Calculated properties

r²SCAN predicts that SmAu3Al7(0001) (R-3c, rhombohedral) (top layer Sm, then 3 Al and, on the other side, top layer 3 Al, then Au3Al) has a mean surface energy of 1.64 J/m² and a mean tensile surface stress averaged over directions of 1.3 N/m. r²SCAN gives Cu2InO4(110) (I41/a, tetragonal) (top layer O, then 2 Cu and, on the other side, top layer O, then In) a mean surface energy of 1.39 J/m² and a mean tensile surface stress averaged over directions of 1.9 N/m.